Crystal, Space group, Case, Method, Remark, Result
Ir2CoNi5Si8, Pm, uniaxial strain ε = +1% along [010], MACE-MPA-0 (machine-learned potential), -, "E_strain 0.233 meV per atom; σ (uniaxial, tension positive) 0.583 GPa"
ordered AlTe0.25Se0.5S0.25, P3m1, +0.75% [1-100]/[0001] shear strain, r²SCAN+rVV10, -, E_strain 0.034 meV per atom; shear stress 0.063 GPa
PdAuBi8, C222, under biaxial strain of -1% in the (100) plane, PET-OMat-S (machine-learned potential), -, "E_strain 1.274 meV per atom; average in-plane normal stress (+ tensile, − compressive) -0.710 GPa"
ordered In0.25Ga0.625Al0.125N, Cm, under biaxial strain of +1.5% in the (100) plane, GFN1-xTB (tight binding), -, "E_strain 3.516 meV per atom; average in-plane normal stress (+ tensile, − compressive) 2.652 GPa"
CSi3, R3m, under biaxial strain of -1.2% in the (0001) plane, GGA-PBE, doubtful, E_strain 1.548 meV per atom
SiO2, I4/mmm, uniaxial strain ε = -3% along [100], r²SCAN, -, "E_strain 0.571 meV per atom; σ (uniaxial, tension positive) -0.460 GPa"
Sb2S3, C2/m, +3% biaxial strain in the (001) plane, r²SCAN+D3(BJ), -, "E_strain 9.006 meV per atom; average in-plane normal stress (+ tensile, − compressive) 1.800 GPa"
ordered In0.5Ga0.5Se, P4/mmm, under biaxial strain of +4.5% in the (001) plane, PET-OMAD-S (machine-learned potential), -, "E_strain 21.78 meV per atom; average in-plane normal stress (+ tensile, − compressive) 3.211 GPa"